According to GGA-PBEsol, the band of the C-C stretch of CH3 bonded to C (mixed with the skeletal bend at C bonded to three C and Hf; one mode per cell) at the reacting site after the step O-H* + Hf(MeCp)2Me(OMe) → O-Hf(MeCp)2(OMe)* + CH4 on hydroxylated α-cristobalite SiO2(101) (single silanols, 4.9 OH/nm²) (A_cell = 1.6 nm²) (remark: such values missed their lab check in r2SCAN+rVV10; another conformer than in r2SCAN+rVV10; the product may have lower forms) has a harmonic wavenumber of 630 cm-1.

According to ωB97M-V//r²SCAN+rVV10, the reaction ZrH2* + F* + SiH4(g) → ZrH3* + SiH3F(g) at a top Zr atom (originally bonded to 6 F) on β-ZrF4(-111) (1.80 nm² cell) (remark: not checked against measurements) has a reaction energy of the ligand's uptake of 0.80 eV.

At the r²SCAN+rVV10 + harmonic transition-state theory on rescaled rev-vdW-DF2 geometries and vibrations level, fluorine diffusion from below toward the Cu(100) surface (the most weakly bound atom of an adsorbed layer of 5.1 F atoms/nm² (3 per cell), with the others left on the surface, from its most stable site 2.15 to 4.3 Å deep to that on the surface) (remark: not checked against measurements; metastable, as a structure with another adatom moved lies lower; a lower route may have been missed; a lower minimum on the inner side makes the barrier from there higher; the saddle leads to a state with another adatom moved) shows a log10 of the rate constant in s⁻¹ (200 °C) of 10.3, a log10 of the rate constant in s⁻¹ (300 °C) of 10.7 and a log10 of the rate constant in s⁻¹ (400 °C) of 11.0.

According to LAK on r²SCAN geometries, a Zn atom (bonded to 4 O at 1.89 to 2.08 Å) in amorphous Ga-Zn mixed oxide with a molar Ga-to-Zn ratio of 1:1 (quenched structure 3, no defects) (remark: such values missed their lab check; a learned potential made the glass; the sign means little, as η is near 1) has a quadrupole coupling C_Q of ⁶⁷Zn of 18.5 MHz.

At the r²SCAN level, CdTe (F-43m) with Cu replacing 3.12% of the Cd atoms (4.5×10²⁰ cm⁻³) (without spin-orbit coupling, r2SCAN+rVV10 cell size and shape kept as before doping, periodically spaced neutral dopants) (remark: not checked against measurements) shows a shift of the valence band edge on doping (aligned at the host's cores) of 0.127 eV, a spectral weight kept by the valence band edge of 86 %, a share of the valence band edge on Cu of 14 %, a shift of the conduction band edge on doping (aligned at the host's cores) of 0.025 eV, a spectral weight kept by the conduction band edge of 100 % and a share of the conduction band edge on Cu of 1.0 %.

According to harmonic transition-state theory on r²SCAN+rVV10//rev-vdW-DF2, the dissociation of adsorbed Ti(CH3)Cl3 into adsorbed Ti(CH2)Cl3 and H on the Si-terminated C54-TiSi2(111) surface precovered with 3.7 N(CH3)2/nm² (lateral cell area: 1.36 nm²) (remark: the same calculation in rev-vdW-DF2 missed its lab check on clean surfaces' barriers; the barrier may be far too high, as the path may not begin at the reactant's lowest pose; may be too fast, as any rise to the separated fragments isn't counted) has a log10 of the forward rate constant in s⁻¹ (200 °C) of -1.6, a log10 of the forward rate constant in s⁻¹ (300 °C) of 0.6, a log10 of the forward rate constant in s⁻¹ (400 °C) of 2.1 and a log10 of the reaction probability per collision from the gas (300 °C, if the layer doesn't block it) of -10.6.

At the LAK on r²SCAN geometries level, a Ga atom (bonded to 6 O; 3.10 Å from the defect) at interstitial H (charge -1; as H on metal; nearest metals Ga at 1.6 Å, Ga at 1.8 Å, Zn at 2.8 Å, Ga at 3.1 Å and In at 3.2 Å) in a-InGaZnO (In:Ga:Zn = 1:4:1) (remark: such values missed their lab check; a learned potential made the glass; usually not the lowest form at this charge) shows a quadrupole coupling C_Q of ⁷¹Ga of 13.3 MHz.

At the transition-state theory on r²SCAN+rVV10 level, the etch step *TaOF + *F → TaOF2(g) (the Ta is an adatom, and takes F from the terrace) on Ta(110) with 0.8×10¹⁴ cm⁻² F adsorbed on the terrace (A = 1.23 nm² per surface cell) (remark: not checked against measurements; a higher saddle may lie on the way; the products lie above the transition state) shows a log10 of the rate constant of crossing the barrier in s⁻¹ (25 °C) of 1.3, a log10 of the rate constant of crossing the barrier in s⁻¹ (250 °C) of 6.2 and a log10 of the rate constant of crossing the barrier in s⁻¹ (600 °C) of 8.8.